DFT results

At the r2SCAN+rVV10 level, ε-Ti2N shows a modulus of elasticity in shear of 123 GPa and a tensile modulus of 312 GPa.

At the PBEsol level, pilsenite (Bi4Te3) shows a modulus of elasticity in shear of 26 GPa and a tensile modulus of 64 GPa.

At the r2SCAN+rVV10 level, tetragonal La3CuN3 in P4/mmm shows a modulus of elasticity in shear of 65 GPa and a tensile modulus of 167 GPa.

According to r2SCAN+rVV10, tetragonal Cd3ZnSe4 in I-42m has a modulus of elasticity in shear of 17 GPa and a tensile modulus of 47 GPa.

At the r2SCAN level, AgGaTeSe in I212121 shows a modulus of elasticity in shear of 17 GPa and a tensile modulus of 46 GPa.

According to r2SCAN, monoclinic Ca4Ni2RuC5 in C2 has a modulus of elasticity in shear of 30 GPa and a tensile modulus of 81 GPa.

According to PBEsol, tetragonal La4ThSb5 in I4/m has a modulus of elasticity in shear of 34 GPa and a tensile modulus of 86 GPa.

At the r2SCAN level, trigonal YMg2Au3 in P-3m1 shows a modulus of elasticity in shear of 29 GPa and a tensile modulus of 77 GPa.

At the r2SCAN level, Sc2NS in P63/mmc shows a modulus of elasticity in shear of 109 GPa and a tensile modulus of 262 GPa.

According to LDA, LaSbTe in P4/nmm has a modulus of elasticity in shear of 33 GPa and a tensile modulus of 85 GPa.

According to r2SCAN, rhombohedral Sc4CoNi2 in R-3m has a modulus of elasticity in shear of 43 GPa and a tensile modulus of 111 GPa.

At the r2SCAN+U level, triclinic NbV2O6 in P1 shows a modulus of elasticity in shear of 73 GPa and a tensile modulus of 187 GPa.

At the r2SCAN+rVV10 level, Nb3Se5Br7 in P21/m shows a modulus of elasticity in shear of 12 GPa and a tensile modulus of 31 GPa.

According to r2SCAN, Pd7Se2 in P21/c has a modulus of elasticity in shear of 33 GPa and a tensile modulus of 92 GPa.

At the r2SCAN+rVV10 level, α-NaVO3 shows a modulus of elasticity in shear of 21 GPa and a tensile modulus of 53 GPa.

According to r2SCAN, rhombohedral KScO2 in R-3m has a modulus of elasticity in shear of 69 GPa and a tensile modulus of 172 GPa.

At the r2SCAN level, tetragonal MnInAlS4 in I-4 shows a modulus of elasticity in shear of 20 GPa and a tensile modulus of 52 GPa.

According to r2SCAN, Mg2GaPN4 in Pmn21 has a modulus of elasticity in shear of 90 GPa and a tensile modulus of 231 GPa.

At the r2SCAN level, TlSbO4 in P21/c shows a modulus of elasticity in shear of 66 GPa and a tensile modulus of 173 GPa.

At the r2SCAN level, TmPt7Sn2 in I4/mmm shows a modulus of elasticity in shear of 53 GPa and a tensile modulus of 146 GPa.

According to r2SCAN+rVV10, orthorhombic BeHCl in Cmc21 has a modulus of elasticity in shear of 17 GPa and a tensile modulus of 40 GPa.

At the r2SCAN level, orthorhombic CaAg4Al in Cmmm shows a modulus of elasticity in shear of 30 GPa and a tensile modulus of 80 GPa.

According to r2SCAN, orthorhombic ZrTa2C2 in Immm has a modulus of elasticity in shear of 143 GPa and a tensile modulus of 352 GPa.

According to r2SCAN, tetragonal Zr2GeAs3 in P-4m2 has a modulus of elasticity in shear of 51 GPa and a tensile modulus of 132 GPa.